Calculated properties

r2SCAN on HSE06 geometries gives a nitrogen-on-boron antisite defect (N(B)) in h-boron nitride (at the measured lattice, charge +1, spin 1/2, about D3h symmetry, nucleus: B with 3 N at 1.45 Å, 3.63 Å from the atom with the most spin, mean of 6 alike) (remark: in a test radical the isotropic part was over 25% off the all-electron value) a ¹¹B isotropic HFCC of 0.05 MHz and a ¹¹B anisotropic hyperfine constant b (A∥ = a + 2b) of 0.40 MHz.